Computed values

The Ti vacancy in Ti3GeO8 [C222] (Wyckoff position 4k (0.25, 0.25, 0.75)) was studied in HSE06, where its E(+/0) - E_VBM equals 1.35 eV, its donor ionization energy (+/0) equals 2.61 eV, its E(0/4-) - E_VBM equals 1.90 eV and its E_CBM - E(0/4-) equals 2.06 eV.